Task: estimate the r2SCAN+rVV10 result for a substrate-free ZrO₂ film with a thickness of 6 cation layers, cut parallel to the (111) plane of the polar Pca21 crystal (polar axis c, OH⁻ and H⁺ added on the positive and negative faces (1 × each), co-doped 1 Sr for Zr and 1 O vacancy per 46 Å² cell, dopants in the negative face's top cation layer) (remark: not checked against measurements; includes a lasting rearrangement of the host).
Answer: average ECN of Sr 6.6, mean Sr bond distance 2.508 Å, mean Bader charge qB of strontium 1.64 e, shortest Sr–V_O distance 1.90 Å and average change in the vectors between bonded atoms far from any dopant 0.01 Å